Computed values

Co6IrTi (P4/mmm, No. 123), neutral cobalt vacancy (V_Co) (next to 8 Co and 4 Ti), vs. pure elements, 32 atoms/cell
functional: SevenNet-l3i5 (machine-learned potential)
defect formation enthalpy ΔH_f: 1.90 eV

La2AsTe (P4/mmm, No. 123), neutral tellurium self-interstitial (Te_i), vs. pure elements, 32 atoms/cell
functional: PBEsol
defect formation enthalpy ΔH_f: 1.09 eV

ZrTa2Ir2Ga2 (R-3m), neutral Ir vacancy, 28-atom cell, from the pure elements
functional: r2SCAN
defect formation enthalpy ΔH_f: 4.93 eV

Pd2F5 (P-1, No. 2), neutral fluorine vacancy (V_F) (site 3 of 5), 28-atom supercell, F-rich conditions
functional: HSE06
remark: doubtful: it includes the strain energy of another functional's geometry
defect formation enthalpy ΔH_f: 0.75 eV

GaZn3Sr4 (Pmm2, No. 25), neutral zinc vacancy (V_Zn) (site 3 of 3), vs. pure elements, 32 atoms/cell
functional: MACE-MPA-0 (machine-learned potential)
remark: doubtful: it relaxed to a cell whose proportions differ from the given one's by over 8%
defect formation enthalpy ΔH_f: 0.72 eV

Sc4ZrAg3 (P4/mmm), neutral Ag vacancy (14-fold site), 32-atom cell, from the pure elements
functional: LDA
remark: doubtful: it includes the strain energy of another functional's geometry
defect formation enthalpy ΔH_f: 1.81 eV

ordered Cd0.75Hg0.25S (P1, No. 1), neutral sulfur vacancy (V_S) (site 1 of 8), vs. pure elements, 32 atoms/cell
functional: r2SCAN
defect formation enthalpy ΔH_f: 1.91 eV

ordered Ta0.6Nb0.4C (Immm, No. 71), neutral tantalum vacancy (V_Ta) (site 1 of 2), vs. pure elements, 50 atoms/cell
functional: BEEF-vdW
remark: doubtful: it includes the strain energy of another functional's geometry
defect formation enthalpy ΔH_f: 3.85 eV